DFT results

beta-N<sub>4</sub>Si<sub>3</sub>, (C<sub>N</sub> + B<sub>Si</sub>) complex, charge +2, C1 symmetry, local vibrational mode: the 3rd highest of 3 by PBEsol at r2SCAN's lattice (remark: may lie within the host's longitudinal optical band) => harmonic wavenumber 1134 cm-1